Computed values

Calculations on a hexagonal wurtzite Al0.86B0.14N(0001) slab between the Si-terminated (111) surfaces of two CoSi2 electrodes shorted together (8 cation planes thick, ordered alloy with zigzag chains of the rarer cation, fluorite-type CoSi2 strained to fit the film, abrupt single-domain model, at the interface that the polarization points away from) with r²SCAN+rVV10 (remark: not checked against measurements; the electrode is strained by up to 7.1%; an electrode reconstructed) yield an area-normalised count of contacts from film aluminum to electrode cobalt of 3.6 per nm², a minimum d(Al–Co) across the interface (film Al, electrode Co) of 2.80 Å and an average length of interfacial contacts between Al atoms of the film and Co atoms of the electrode of 2.87 Å.